First-principles data

* CdMgZnS₃ (Cc, no. 9): DFT (PBEsol) formation energy -1.0 eV atom⁻¹
* Zn2SeTe (P3m1): GAM bulk elastic modulus 40 GPa
* wurtzite-derived Mg₂SbN₃: HSE06 hybrid DFT calculated band-gap energy 2.7 eV
* Ga₅Al₂P₃Sb₄ (R3m, no. 160), under an applied pressure of 1.5 GPa: GAM cell volume per atom 26 Å3/atom